Simulation summary

| formula | space group | system | theory | result | measured |
|---|---|---|---|---|---|
| antifluorite Na2Se | Fm-3m | - | r2SCAN+rVV10 | formation energy relative to the convex hull 0.0 meV atom⁻¹; cohesive energy of the solid 2.91 eV atom⁻¹; mass per unit volume 2.70 g/cm^3 | cohesive energy 2.72 eV per atom (heats of formation), density 2.625 g/cm³ (283 K) |
| PdO2 | P63mc | at 300 K | r2SCAN+rVV10 | median v_g (heat carriers, lowest-κ direction) 1.0 km s⁻¹; median lifetime of phonons carrying heat along the worst-conducting direction 41 ps | - |
| Mg₄Ir₇As₆ | Im3̄m | - | PBEsol + spin-orbit coupling | root-mean-square Fermi velocity 0.36 ×10⁶ m/s; ω_log 13 meV; ħω̄_2 16 meV; EPC constant λ × second moment of the phonon energy ⟨ω²⟩ 95 meV²; phonon energy at which the cumulative electron-phonon coupling λ(ω) reaches half its total 13 meV; highest phonon energy ħω_max 37 meV | - |
| ZnInMoO4 | Imma | at 300 K | r2SCAN+U | lattice thermal conductivity 22 W m⁻¹ K⁻¹; isotopically pure lattice thermal conductivity 22 W m⁻¹ K⁻¹; phonon thermal conductivity for a grain size of 100 nm 8.7 W m⁻¹ K⁻¹; thermal diffusivity of the lattice 8.2 mm²/s; C_V per unit volume 2.64 MJ/(m³ K); heat-capacity-weighted anharmonic phonon linewidth as a percentage of frequency 0.97 | - |
| LaIrP | I4₁md | - | PBEsol + spin-orbit coupling | SC gap 1.1 meV; relative spread of SC gap values 34 %; London magnetic penetration depth 95 nm; ξ 32 nm; γ (with electron-phonon mass enhancement) 8.3 mJ/(K² mol of formula units); density of states at the Fermi level for both spins 0.62 per eV per atom | - |
| Lu | P63/mmc | - | DFT-r2SCAN | Lu RMS displacement per axis at 0 K 0.035 Å | - |
| LiAlSe₂ (lithium aluminum selenide) | Pna2₁ | - | DFT-r2SCAN | maximum longitudinal piezoelectric stress coefficient 0.23 C m⁻²; longitudinal d_max 4.5 pC/N; largest piezoelectric shear constant d 7.0 pC/N; magnitude of the piezoelectric charge constant under hydrostatic pressure 0.4 pC/N; maximum longitudinal piezoelectric voltage coefficient 68.9 mV m/N; largest squared electromechanical coupling coefficient for thickness vibration 1.0 % | - |
| Ca4Al6O13 | I-43m | - | DFT-r2SCAN | highest LO frequency of the IR-active modes 907 cm-1 | - |